Simulation summary

| Compound | Space group | System | Method | Remark | net μ_spin per cell [Bohr magnetons] | Maximum spin magnetic moment on a single atom [Bohr magnetons] |
|---|---|---|---|---|---|---|
| ordered AlP0.8Sb0.2 | Cm | neutral V_Al defect (site 3 of 5), supercell of 50 atoms | mBEEF | - | 0.995 | 0.110 |
| magnesium bismuth oxide MgBi4O8 | P-1 | F_O defect (next to 3 Bi), with 6.25% fluorine | PBEsol | doubtful: the moment doesn't fit the electron count, so bands are partly filled on this k-mesh | 0.555 | 0.097 |
| GaAl5As4Sb2 | P3m1 | neutral V_Sb defect (site 1 of 2), supercell of 48 atoms | LDA | doubtful | 0.479 | 0.028 |
| Rb2ZnP2Se6 | P-1 | Sb substituting for Se (site 5 of 6), 1 in 24 | SCAN+rVV10 | - | 1.001 | 0.286 |